Simulation summary

Crystal; Space group; Functional; Result
Au2InAl2; P63/mmc; r2SCAN; "Fermi-level DOS projected onto Au 5d orbitals (per eV per Au atom) 0.077; Fermi-level DOS projected onto In 5s orbitals (per eV per In atom) 0.074; Fermi-level DOS projected onto In 5p orbitals (per eV per In atom) 0.40; Fermi-level DOS projected onto Al 3p orbitals (per eV per Al atom) 0.38"
IrTe2S6; C2/m; r2SCAN+rVV10; "Fermi-level DOS projected onto Ir 5d orbitals (per eV per Ir atom) 0.28; Fermi-level DOS projected onto Te 5s orbitals (per eV per Te atom) 0.085; Fermi-level DOS projected onto Te 5p orbitals (per eV per Te atom) 0.050; Fermi-level DOS projected onto S 3p orbitals (per eV per S atom) 0.20"
Tl3Th2PuTe6; C2/m; r2SCAN+rVV10; "Fermi-level DOS projected onto Tl 6s orbitals (per eV per Tl atom) 0.006; Fermi-level DOS projected onto Tl 6p orbitals (per eV per Tl atom) 0.066; Fermi-level DOS projected onto Th 6d orbitals (per eV per Th atom) 1.01; Fermi-level DOS projected onto Th 5f orbitals (per eV per Th atom) 0.41; Fermi-level DOS projected onto Pu 6d orbitals (per eV per Pu atom) 0.59; Fermi-level DOS projected onto Pu 5f orbitals (per eV per Pu atom) 0.78"
Bi6VO12; R-3; r2SCAN; "Fermi-level DOS projected onto Bi 6s orbitals (per eV per Bi atom) 0.24; Fermi-level DOS projected onto Bi 6p orbitals (per eV per Bi atom) 0.077; Fermi-level DOS projected onto V 3d orbitals (per eV per V atom) 0.11; Fermi-level DOS projected onto O 2p orbitals (per eV per O atom) 0.51"
AuIn2; Fm-3m; r2SCAN; "Fermi-level DOS projected onto Au 5d orbitals (per eV per Au atom) 0.076; Fermi-level DOS projected onto In 5s orbitals (per eV per In atom) 0.12; Fermi-level DOS projected onto In 5p orbitals (per eV per In atom) 0.29"
Sc2Se; Cmcm; r2SCAN; "Fermi-level DOS projected onto Sc 3d orbitals (per eV per Sc atom) 0.97; Fermi-level DOS projected onto Se 4p orbitals (per eV per Se atom) 0.074"
Ti2NbV2B6; Cmmm; r2SCAN; "Fermi-level DOS projected onto Ti 3d orbitals (per eV per Ti atom) 0.44; Fermi-level DOS projected onto Nb 4d orbitals (per eV per Nb atom) 0.26; Fermi-level DOS projected onto V 3d orbitals (per eV per V atom) 0.56; Fermi-level DOS projected onto B 2p orbitals (per eV per B atom) 0.041"
A15 Cr3Ge; -; r2SCAN; "Fermi-level DOS projected onto Cr 3d orbitals (per eV per Cr atom) 0.71; Fermi-level DOS projected onto Ge 4s orbitals (per eV per Ge atom) 0.026; Fermi-level DOS projected onto Ge 4p orbitals (per eV per Ge atom) 0.13"
La3RuBi; Pm; r2SCAN+rVV10; "Fermi-level DOS projected onto La 5d orbitals (per eV per La atom) 0.75; Fermi-level DOS projected onto La 4f orbitals (per eV per La atom) 0.080; Fermi-level DOS projected onto Ru 4d orbitals (per eV per Ru atom) 0.33; Fermi-level DOS projected onto Bi 6s orbitals (per eV per Bi atom) 0.009; Fermi-level DOS projected onto Bi 6p orbitals (per eV per Bi atom) 0.13"
RhCu4Zn5; P4/mmm; r2SCAN; "Fermi-level DOS projected onto Rh 4d orbitals (per eV per Rh atom) 0.45; Fermi-level DOS projected onto Cu 3d orbitals (per eV per Cu atom) 0.068; Fermi-level DOS projected onto Zn 3d orbitals (per eV per Zn atom) 0.009"
Rh6AuZn5; Immm; r2SCAN; "Fermi-level DOS projected onto Rh 4d orbitals (per eV per Rh atom) 1.24; Fermi-level DOS projected onto Au 5d orbitals (per eV per Au atom) 0.67; Fermi-level DOS projected onto Zn 3d orbitals (per eV per Zn atom) 0.023"
LaMg5In7; Imm2; r2SCAN; "Fermi-level DOS projected onto La 5d orbitals (per eV per La atom) 0.61; Fermi-level DOS projected onto La 4f orbitals (per eV per La atom) 0.19; Fermi-level DOS projected onto In 5s orbitals (per eV per In atom) 0.11; Fermi-level DOS projected onto In 5p orbitals (per eV per In atom) 0.35"
Sc3Al2Ge4; C2/m; r2SCAN; "Fermi-level DOS projected onto Sc 3d orbitals (per eV per Sc atom) 0.60; Fermi-level DOS projected onto Al 3p orbitals (per eV per Al atom) 0.12; Fermi-level DOS projected onto Ge 4s orbitals (per eV per Ge atom) 0.010; Fermi-level DOS projected onto Ge 4p orbitals (per eV per Ge atom) 0.15"
TbBi; Fm-3m; r2SCAN+rVV10; "Fermi-level DOS projected onto Tb 5d orbitals (per eV per Tb atom) 0.14; Fermi-level DOS projected onto Bi 6s orbitals (per eV per Bi atom) 0.001; Fermi-level DOS projected onto Bi 6p orbitals (per eV per Bi atom) 0.087"
Pt2NiAl; Cmmm; r2SCAN; "Fermi-level DOS projected onto Pt 5d orbitals (per eV per Pt atom) 0.39; Fermi-level DOS projected onto Ni 3d orbitals (per eV per Ni atom) 1.11; Fermi-level DOS projected onto Al 3p orbitals (per eV per Al atom) 0.15"
GaCr2O6; P42/mnm; r2SCAN+U; "Fermi-level DOS projected onto Ga 4s orbitals (per eV per Ga atom) 0.009; Fermi-level DOS projected onto Ga 4p orbitals (per eV per Ga atom) 0.026; Fermi-level DOS projected onto Cr 3d orbitals (per eV per Cr atom) 0.53; Fermi-level DOS projected onto O 2p orbitals (per eV per O atom) 0.26"